Calculated properties

Formula, Case, Method, Cl-H bond length in the transition state (breaking bond) [Å], "Transition-state imaginary-mode wavenumber with immobile slab atoms, sign dropped [cm⁻¹]", Transition-state net Bader charge of the adsorbate [e], Zero-point energy correction to the forward activation energy [eV]
reaction HCl* → Cl* + H* on Ni-terminated δ-Ni2Si(100) (axes b < a < c) precovered with 5.7 Cl per nm², 1.05 nm² of surface per periodic cell, rev-vdW-DF2, 1.56, 486, -0.20, -0.10